Computed values

r2SCAN with semicore states run on InGaZnO4 (amorphous, quench rate = 3 K/ps), O atom (bonded to 1 In, 1 Ga and 1 Zn at 1.80 to 2.16 Å), defect-free, quenched sample 1 (remark: such values missed their lab check; a learned potential made the glass) finished: quadrupole coupling C_Q of ¹⁷O = 4.69 MHz
r2SCAN run on amorphous Ga-Zn oxide (Ga:Zn = 1:1), O atom (bonded to 1 Ga and 3 Zn; 3.24 Å from the defect) at an O vacancy holding one H (charge +1; as H on metal; the missing O was bonded to 2 Ga and 2 Zn; nearest metals Zn at 1.8 Å, Zn at 2.0 Å, Ga at 2.5 Å, Zn at 3.0 Å and Ga at 3.0 Å) (remark: such values missed their lab check; a learned potential made the glass) finished: quadrupole coupling C_Q of ¹⁷O = 1.75 MHz, field-gradient asymmetry η = 0.56
r2SCAN run on amorphous form of In2O3, O atom (bonded to 4 In; 3.01 Å from the defect) at interstitial H (charge +1; as a hydroxyl; nearest metals In at 2.6 Å, In at 2.6 Å, In at 2.7 Å, In at 3.1 Å and In at 3.3 Å) (remark: such values missed their lab check; a learned potential made the glass) finished: quadrupole coupling C_Q of ¹⁷O = -3.20 MHz, field-gradient asymmetry η = 0.15
LAK on r2SCAN geometries run on amorphous ternary oxide containing indium and zinc in a mole ratio of 5 to 1, O atom (bonded to 3 In and 1 Zn at 2.06 to 2.16 Å), defect-free, quenched sample 1 (remark: such values missed their lab check; a learned potential made the glass) finished: quadrupole coupling C_Q of ¹⁷O = -1.81 MHz
r2SCAN run on amorphous In-Ga-Zn-O (In:Ga:Zn = 1:3:2), O atom (of a hydroxyl; neighbours Ga at 1.99 Å (which has 5 O), Ga at 2.02 Å (4 O), In at 2.43 Å (5 O); H at 0.971 Å; 0.97 Å from the defect) at an O vacancy holding two H (charge +2; as one H on metal and a hydroxyl; the missing O was bonded to 2 In, 1 Ga and 1 Zn; nearest metals Ga at 1.7 Å, In at 2.2 Å, Zn at 2.6 Å, In at 2.7 Å and Ga at 3.7 Å) (remark: such values missed their lab check; a learned potential made the glass) finished: quadrupole coupling C_Q of ¹⁷O = -6.41 MHz, field-gradient asymmetry η = 0.26
HSE06 on r2SCAN geometries run on amorphous In-Ga oxide (In:Ga = 2:1), O atom (bonded to 3 In; 2.89 Å from the defect) at interstitial H (charge -1; as H on metal; nearest metals In at 1.9 Å, In at 1.9 Å, In at 2.8 Å, In at 3.0 Å and In at 3.3 Å) (remark: such values missed their lab check; a learned potential made the glass; usually not the lowest form at this charge; includes a lasting rearrangement of the glass) finished: quadrupole coupling C_Q of ¹⁷O = 5.46 MHz
LAK on r2SCAN geometries run on amorphous In-Ga-Zn-O (In:Ga:Zn = 1:3:6), O atom (bonded to 3 Ga and 1 Zn at 1.84 to 2.34 Å), defect-free, quenched sample 1 (remark: such values missed their lab check; a learned potential made the glass; the sign means little, as η is near 1) finished: quadrupole coupling C_Q of ¹⁷O = 2.22 MHz
LAK on r2SCAN geometries run on amorphous ternary oxide containing indium and gallium in a mole ratio of 1 to 1, O atom (bonded to 3 In and 1 Ga; to 2 In and 1 Ga without the defect; 3.09 Å from the defect) at an O vacancy holding two H (charge +2; as one H on metal and a hydroxyl; the missing O was bonded to 1 In and 2 Ga; nearest metals In at 2.0 Å, Ga at 2.2 Å, Ga at 2.2 Å, Ga at 3.2 Å and In at 3.3 Å) (remark: such values missed their lab check; a learned potential made the glass; the structure isn't a minimum in HSE06) finished: quadrupole coupling C_Q of ¹⁷O = 2.21 MHz
LAK on r2SCAN geometries run on amorphous ternary oxide containing indium and gallium in a mole ratio of 1 to 5, O atom (bonded to 3 Ga at 1.82 to 1.89 Å), defect-free, quenched sample 2 (remark: such values missed their lab check; a learned potential made the glass) finished: quadrupole coupling C_Q of ¹⁷O = 5.34 MHz
r2SCAN run on amorphous ternary oxide containing indium and zinc in a mole ratio of 1 to 1, O atom (bonded to 3 In and 1 Zn; to 2 In and 2 Zn without the defect; 3.47 Å from the defect) at an O vacancy (charge 0; the missing O was bonded to 2 In and 1 Zn; nearest metals In at 1.7 Å, Zn at 2.0 Å, In at 2.2 Å, In at 3.1 Å and Zn at 3.8 Å) (remark: such values missed their lab check; a learned potential made the glass) finished: quadrupole coupling C_Q of ¹⁷O = -1.92 MHz, field-gradient asymmetry η = 0.28
LAK on r2SCAN geometries run on amorphous In-Ga-Zn-O (In:Ga:Zn = 1:1:4), O atom (bonded to 1 In and 3 Zn at 1.92 to 2.19 Å) (the lower in coupling of 2 such), defect-free, quenched sample 3 (remark: such values missed their lab check; a learned potential made the glass) finished: quadrupole coupling C_Q of ¹⁷O = 2.87 MHz
r2SCAN run on amorphous In-Ga-Zn-O (In:Ga:Zn = 3:1:1), O atom (bonded to 3 In at 2.09 to 2.17 Å), defect-free, quenched sample 1 (remark: such values missed their lab check; a learned potential made the glass) finished: quadrupole coupling C_Q of ¹⁷O = 4.26 MHz, field-gradient asymmetry η = 0.45
r2SCAN run on amorphous In-Ga-Zn oxide (In:Ga:Zn = 4:1:1), O atom (bonded to 2 In and 2 Zn; 2.99 Å from the defect) at interstitial H (charge -1; as H on metal; nearest metals In at 1.8 Å, In at 2.1 Å, Zn at 2.2 Å, Zn at 2.8 Å and Ga at 3.0 Å) (remark: such values missed their lab check; a learned potential made the glass; the structure isn't a minimum in HSE06; usually not the lowest form at this charge) finished: quadrupole coupling C_Q of ¹⁷O = -2.27 MHz, field-gradient asymmetry η = 0.74
HSE06 on r2SCAN geometries run on amorphous In-Ga-Zn-O (In:Ga:Zn = 10:1:1), O atom (bonded to 3 In; 3.64 Å from the defect) at an O vacancy (charge 0; the missing O was bonded to 4 In; nearest metals In at 2.0 Å, In at 2.0 Å, In at 2.5 Å, In at 3.0 Å and Zn at 3.4 Å) (remark: such values missed their lab check; a learned potential made the glass; it may ionize in a larger cell) finished: quadrupole coupling C_Q of ¹⁷O = 5.00 MHz
HSE06 on r2SCAN geometries run on amorphous ternary oxide containing indium and gallium in a mole ratio of 3 to 1, O atom (neighbours Ga at 2.01 Å (which has 5 O), In at 2.18 Å (6 O), In at 2.18 Å (5 O), In at 2.19 Å (6 O); 3.07 Å from the defect) at an O vacancy (charge +2; the missing O was bonded to 3 In and 1 Ga; nearest metals Ga at 1.9 Å, In at 2.3 Å, In at 2.5 Å, In at 2.5 Å and In at 3.4 Å) (remark: such values missed their lab check; a learned potential made the glass; includes a lasting rearrangement of the glass; the sign means little, as η is near 1) finished: quadrupole coupling C_Q of ¹⁷O = -1.97 MHz, field-gradient asymmetry η = 0.79
r2SCAN run on amorphous In-Ga-Zn oxide (In:Ga:Zn = 2:2:1), O atom (bonded to 2 In, 1 Ga and 1 Zn; 3.18 Å from the defect) at interstitial H (charge +1; as a hydroxyl; nearest metals In at 2.3 Å, Ga at 2.6 Å, In at 2.6 Å, In at 2.7 Å and Ga at 2.9 Å) (remark: such values missed their lab check; a learned potential made the glass) finished: quadrupole coupling C_Q of ¹⁷O = 2.41 MHz, field-gradient asymmetry η = 0.57